DFT results

compound & case & functional & remark & result \\
\hline
low-density amorphous InGaZnO$_4$ (5.24 g/cm³) containing one interstitial O$_2$ molecule & site beside a cavity, triplet O$_2$ when q = 0, no metal–O bond at either end, n-type limit with E$_F$ at the CBM, vs. O$_2$ gas & HSE06 hybrid DFT & a learned potential made the glass; not checked against measurements, and a related check on crystals missed; without dispersion; one site in one model; includes a lasting rearrangement of the glass & formation energy in charge state -1 -0.33 eV; formation energy in charge state -2 -1.28 eV \\
polar orthorhombic (Pca21) ZrO2 with Lu on 12.5% of the cation sites and Ta on 12.5% of the cation sites & stress-free, one quasi-random Zr24Lu4Ta4O64 cell, uniform polarization reversal through the tetragonal structure & r2SCAN+rVV10 & - & mean anion displacement relative to the cations 0.572 Å; average effective charge carried by an anion during switching -1.97 e \\
a single Cu adatom on Cu(100) with a quarter monolayer of S & - & DFT (PBEsol) & the same calculation in r2SCAN+rVV10 missed its lab check on metal adatoms; the added element's arrangement is assumed & adsorption energy relative to the free atom (negative = bound) -3.442 eV \\
the gas-phase dissociative electron attachment e⁻ + MoBr(CO)2 → Mo(CO)2 + Br⁻ & - & r2SCAN-D4//ωB97X-D3(BJ) & not checked against measurements; a ground state's spin is unsure & thermochemical threshold at 0 K 0.42 eV \\